DFT results

crystal & symmetry & case & method & remark & result \\
\hline
Ta$_2$ScYO$_8$ & P2 & -0.8% strain applied along the [010] axis & GGA-PBEsol & - & energy relative to the unstrained cell 0.307 meV/atom; uniaxial stress, positive in tension -0.711 GPa \\
GeY2S4 & I-4m2 & +0.75% uniaxial strain along [001] & GGA-PBE & - & energy relative to the unstrained cell 0.432 meV/atom; uniaxial stress, positive in tension 0.840 GPa \\
sulvanite Cu3NbS4 & P-43m & -1% uniaxial strain along [001] & MACE-MPA-0 (machine-learned potential) & - & energy relative to the unstrained cell 0.576 meV/atom; uniaxial stress, positive in tension -0.868 GPa \\
AlN & - & biaxial ε$_∥$ = -1.5%, (11-20) plane & MEAM (force field) & - & energy relative to the unstrained cell 3.066 meV/atom; mean in-plane stress, positive in tension -2.535 GPa \\
MgCrO4 & Cmcm & +1% uniaxial strain along [001] & PET-OMAD-S (machine-learned potential) & - & energy relative to the unstrained cell 0.312 meV/atom; uniaxial stress, positive in tension 0.804 GPa \\
ordered In$_{0.5}$Ga$_{1.5}$O$_3$ & R3 & biaxial ε$_∥$ = -2.4%, (0001) plane & GGA-PBEsol & - & energy relative to the unstrained cell 16.93 meV/atom; mean in-plane stress, positive in tension -10.73 GPa \\
Al$_2$Cr$_3$Ta$_5$C$_6$ & P3m1 & biaxial ε$_∥$ = +3%, (0001) plane & PET-OMat-S (machine-learned potential) & - & energy relative to the unstrained cell 23.90 meV/atom; mean in-plane stress, positive in tension 10.07 GPa \\
AuAgSn3 & C2 & +3% uniaxial strain along [100] & GGA-PBEsol & doubtful & energy relative to the unstrained cell 2.267 meV/atom \\
VTiCN & P4/mmm & +1.2% shear strain between [001] and [110] & GFN1-xTB (tight binding) & - & energy relative to the unstrained cell 0.483 meV/atom; shear stress 1.429 GPa \\
InAgNi & P3m1 & +2% strain applied along the [1-100] axis & CHGNet 0.3.0 (machine-learned potential) & - & energy relative to the unstrained cell -1.024 meV/atom; uniaxial stress, positive in tension -0.998 GPa \\
hexagonal Na$_3$Sb & P6$_3$/mmc & +3% strain applied along the [1-100] axis & r²SCAN & - & energy relative to the unstrained cell 2.365 meV/atom; uniaxial stress, positive in tension 0.931 GPa \\
FeCoTe2 & Imm2 & +2.4% biaxial strain in the (001) plane & PET-OMat-S (machine-learned potential) & - & energy relative to the unstrained cell 7.510 meV/atom; mean in-plane stress, positive in tension 2.683 GPa \\
PbMnI4 & R-3m & +1% biaxial strain in the (0001) plane & PET-OMat-S+D3(BJ) (machine-learned potential) & - & energy relative to the unstrained cell 0.956 meV/atom; mean in-plane stress, positive in tension 0.404 GPa \\
Ir$_3$Ru$_4$Re & P3m1 & biaxial ε$_∥$ = -1%, (11-20) plane & MACE-MPA-0 (machine-learned potential) & - & energy relative to the unstrained cell 6.291 meV/atom; mean in-plane stress, positive in tension -7.215 GPa \\
SnCuAgSe$_3$ & Cm & +1.5% strain along [100], no Poisson relaxation & MACE-MPA-0 (machine-learned potential) & - & energy relative to the unstrained cell 1.274 meV/atom; uniaxial stress, positive in tension 1.030 GPa \\
Ti$_2$LaKO$_6$ & I-42m & -1% strain applied along the [001] axis & PBEsol+U & - & energy relative to the unstrained cell 1.027 meV/atom; uniaxial stress, positive in tension -2.821 GPa \\